DFT results

Calculations on H on S's site in Zn4SeS3 (P-43m) (an ordered alloy) with HSE06 yield a distance from the H atom to its nearest neighbour, Zn (charge +1) of 1.75 Å, a displacement of the H atom from the lattice site (charge +1) of 0.85 Å, a distance from the H atom to its nearest neighbour, Zn (charge -1) of 1.69 Å and a displacement of the H atom from the lattice site (charge -1) of 1.24 Å.